formula & space group & theory & remark & result \\
\hline
Nb₇Mo & I4/mmm & GFN1-xTB (tight binding) & - & Hill shear modulus 41.37 GPa; VRH Young's modulus 110.3 GPa; elastic constant C11 170.2 GPa; elastic constant C12 72.19 GPa; elastic constant C13 89.10 GPa; elastic constant C33 154.4 GPa \\
LaAuS₃ & P2₁/m & SevenNet-l3i5+D3(BJ) (machine-learned potential) & - & Hill shear modulus 14.17 GPa; VRH Young's modulus 39.15 GPa; ω_max(Γ) of the simulation cell 373.3 1/cm; Poisson's ratio from the Hill-averaged bulk and shear moduli 0.381; polycrystalline longitudinal sound velocity 3.534 km s⁻¹; S-wave velocity of the polycrystalline material 1.548 km s⁻¹ \\
Ti4RuPtSi4 & C2/m & PET-MAD-S 1.6 (machine-learned potential) & - & Hill shear modulus 84.40 GPa; VRH Young's modulus 215.6 GPa; ω_max(Γ) of the simulation cell 482.2 1/cm; Ti₂RuSi₂–Ti₂PtSi₂ mixing energy (Immm endmembers as reference) -7.832 meV atom⁻¹; Poisson's ratio from the Hill-averaged bulk and shear moduli 0.277; polycrystalline longitudinal sound velocity 6.368 km s⁻¹ \\
Li₃TaSSe₃ & R3m & MACE-MPA-0+D3(BJ) (machine-learned potential) & - & Hill shear modulus 7.00 GPa; VRH Young's modulus 17.83 GPa; elastic constant C11 20.18 GPa; elastic constant C12 5.61 GPa; elastic constant C13 11.57 GPa; elastic constant C33 23.17 GPa \\
Na4Br3I & Pm-3m & PET-OMAD-S (machine-learned potential) & - & Hill shear modulus 11.19 GPa; VRH Young's modulus 28.23 GPa; elastic constant C11 42.07 GPa; elastic constant C12 8.45 GPa; elastic constant C44 8.48 GPa; Poisson's ratio from the Hill-averaged bulk and shear moduli 0.261 \\
CdIn₂SiAsP₃ & Cm & PET-OMAD-S (machine-learned potential) & - & Hill shear modulus 32.23 GPa; VRH Young's modulus 83.50 GPa; ω_max(Γ) of the simulation cell 449.3 1/cm; CdIn₂SiAs₄–CdIn₂SiP₄ mixing energy (I-42m endmembers as reference) 2.421 meV atom⁻¹; Poisson's ratio from the Hill-averaged bulk and shear moduli 0.295; polycrystalline longitudinal sound velocity 4.861 km s⁻¹ \\
Ge₄S₂SeTe & Cm & DFT (PBEsol) & - & Hill shear modulus 32.49 GPa; VRH Young's modulus 79.19 GPa; Poisson's ratio from the Hill-averaged bulk and shear moduli 0.219; polycrystalline longitudinal sound velocity 4.106 km s⁻¹; S-wave velocity of the polycrystalline material 2.464 km s⁻¹ \\
BiP₃O₄F₄ & P1 & rVV10 & - & Hill shear modulus 11.95 GPa; VRH Young's modulus 30.27 GPa; Poisson's ratio from the Hill-averaged bulk and shear moduli 0.266 \\
BaIrRh & Imma & MACE-MPA-0 (machine-learned potential) & - & Hill shear modulus 33.72 GPa; VRH Young's modulus 91.91 GPa; Poisson's ratio from the Hill-averaged bulk and shear moduli 0.363; polycrystalline longitudinal sound velocity 3.689 km s⁻¹; S-wave velocity of the polycrystalline material 1.712 km s⁻¹; Debye temperature ΘD from the average sound velocity 208.7 K \\
Rb2AuI & R-3m & SevenNet-l3i5 (machine-learned potential) & - & Hill shear modulus 3.10 GPa; VRH Young's modulus 8.42 GPa; elastic constant C11 13.69 GPa; elastic constant C12 6.61 GPa; elastic constant C13 9.23 GPa; elastic constant C33 12.29 GPa \\
Cd₅Hg₃Se₄Te₄ & R3m & MACE-MPA-0 (machine-learned potential) & - & Hill shear modulus 12.94 GPa; VRH Young's modulus 34.66 GPa; elastic constant C11 58.75 GPa; elastic constant C12 27.96 GPa; elastic constant C13 22.52 GPa; elastic constant C33 60.26 GPa \\
BaAuCdGe₂ & I-4m2 & PET-OMat-S (machine-learned potential) & - & Hill shear modulus 26.66 GPa; VRH Young's modulus 68.69 GPa; elastic constant C11 91.65 GPa; elastic constant C12 30.48 GPa; elastic constant C13 37.76 GPa; elastic constant C33 91.52 GPa \\
AgTaW₂Mo₄ & P4/mmm & PET-MAD-S 1.6 (machine-learned potential) & - & Hill shear modulus 90.70 GPa; VRH Young's modulus 237.5 GPa; elastic constant C11 333.7 GPa; elastic constant C12 133.3 GPa; elastic constant C13 154.3 GPa; elastic constant C33 316.3 GPa \\
Mg₄InGaP₂N₈ & Pm & MACE-MPA-0 (machine-learned potential) & - & Hill shear modulus 76.81 GPa; VRH Young's modulus 195.1 GPa; Poisson's ratio from the Hill-averaged bulk and shear moduli 0.270; polycrystalline longitudinal sound velocity 7.764 km s⁻¹; S-wave velocity of the polycrystalline material 4.360 km s⁻¹; Debye temperature ΘD from the average sound velocity 636.2 K \\
Nb2Rh4ZnHg & Cmmm & PET-MAD-S 1.6 (machine-learned potential) & doubtful: it relaxed to a cell whose proportions differ from the given one's by over 8% & Hill shear modulus 74.37 GPa; VRH Young's modulus 200.0 GPa; ω_max(Γ) of the simulation cell 231.6 1/cm; NbRh₂Zn–NbRh₂Hg mixing energy (I4/mmm endmembers as reference) 9.325 meV atom⁻¹; Poisson's ratio from the Hill-averaged bulk and shear moduli 0.345; polycrystalline longitudinal sound velocity 5.195 km s⁻¹ \\
Hf3S4Se2 & P3m1 & rVV10 & - & Hill shear modulus 24.54 GPa; VRH Young's modulus 60.69 GPa; elastic constant C11 129.3 GPa; elastic constant C12 26.36 GPa; elastic constant C13 11.05 GPa \\
MgHgO₂ & C2/c & SevenNet-0 (machine-learned potential) & - & Hill shear modulus 32.95 GPa; VRH Young's modulus 87.24 GPa; Poisson's ratio from the Hill-averaged bulk and shear moduli 0.324; polycrystalline longitudinal sound velocity 4.006 km s⁻¹; S-wave velocity of the polycrystalline material 2.046 km s⁻¹; Debye temperature ΘD from the average sound velocity 286.3 K \\
Ba₃La₄O₉ & R32 & SevenNet-l3i5 (machine-learned potential) & - & Hill shear modulus 32.54 GPa; VRH Young's modulus 86.66 GPa; elastic constant C11 143.2 GPa; elastic constant C12 74.50 GPa; elastic constant C13 48.00 GPa; elastic constant C33 146.0 GPa \\
Cd₂SnSeS₃ & Cm & DFT (PBEsol) & - & Hill shear modulus 13.07 GPa; VRH Young's modulus 33.77 GPa; ω_max(Γ) of the simulation cell 335.6 1/cm; Cd₂SnSe₄–Cd₂SnS₄ mixing energy (I-42m endmembers as reference) 0.958 meV atom⁻¹; Poisson's ratio from the Hill-averaged bulk and shear moduli 0.292; polycrystalline longitudinal sound velocity 3.094 km s⁻¹ \\
Mg₂Cd₃HgTe₆ & P3m1 & PET-OMat-S (machine-learned potential) & - & Hill shear modulus 12.51 GPa; VRH Young's modulus 33.49 GPa; elastic constant C11 55.51 GPa; elastic constant C12 26.75 GPa; elastic constant C13 22.33 GPa; elastic constant C33 57.18 GPa \\
AgGaSeTe & Cc & MACE-MPA-0 (machine-learned potential) & - & Hill shear modulus 14.55 GPa; VRH Young's modulus 38.90 GPa; Poisson's ratio from the Hill-averaged bulk and shear moduli 0.337; polycrystalline longitudinal sound velocity 3.264 km s⁻¹; S-wave velocity of the polycrystalline material 1.618 km s⁻¹; Debye temperature ΘD from the average sound velocity 176.6 K \\
RuRh₃Al₄ & P4/mmm & MACE-MPA-0 (machine-learned potential) & - & Hill shear modulus 120.8 GPa; VRH Young's modulus 302.4 GPa; elastic constant C11 359.0 GPa; elastic constant C12 127.1 GPa; elastic constant C13 121.0 GPa; elastic constant C33 370.6 GPa \\
Mn4Zn3GaGe4 & Amm2 & MACE-MPA-0 (machine-learned potential) & - & Hill shear modulus 39.68 GPa; VRH Young's modulus 102.6 GPa; ω_max(Γ) of the simulation cell 213.0 1/cm; MnGaGe–MnZnGe mixing energy (I4/mmm endmembers as reference) 3.570 meV atom⁻¹; Poisson's ratio from the Hill-averaged bulk and shear moduli 0.293; polycrystalline longitudinal sound velocity 4.334 km s⁻¹ \\
BaTeF6 & C2/m & r2SCAN meta-GGA & - & Hill shear modulus 9.94 GPa; VRH Young's modulus 22.22 GPa; Poisson's ratio from the Hill-averaged bulk and shear moduli 0.117; polycrystalline longitudinal sound velocity 2.722 km s⁻¹; S-wave velocity of the polycrystalline material 1.792 km s⁻¹ \\